DFT results

## delafossite CuRhO2 in R-3m
r2SCAN+U+rVV10 results
net magnetization: 0.0 Bohr magnetons per atom

## tetragonal AgI<sub>4</sub>Rb<sub>5</sub> in I4/mmm, tetragonal
r2SCAN+rVV10 results
net magnetization: 0.0 Bohr magnetons per atom

## tetragonal Cd<sub>2</sub>CuGaTe<sub>4</sub> in I-42m, tetragonal
r2SCAN results
net magnetization: 0.0 Bohr magnetons per atom

## chalcopyrite ZnGeP2 in I-42d
r2SCAN+rVV10 results
net magnetization: 0.0 Bohr magnetons per atom

## rhombohedral Pb<sub>3</sub>S<sub>4</sub>Sr in R-3m, rhombohedral
r2SCAN results
net magnetization: 0.0 Bohr magnetons per atom

## BaSn2Bi in P4/mmm
r2SCAN+rVV10 results
net magnetization: 0.0 Bohr magnetons per atom

## tetragonal LaOPZn in P4/nmm, tetragonal
r2SCAN+rVV10 results
net magnetization: 0.0 Bohr magnetons per atom

## cubic N<sub>3</sub>Ti<sub>4</sub> in Pm-3m, cubic
r2SCAN results
net magnetization: 0.2 Bohr magnetons per atom